Task: estimate the MACE-MPA-0+D3(BJ) (machine-learned potential) result for TiS3 [Cmcm].
Answer: formation enthalpy -1.1 eV atom⁻¹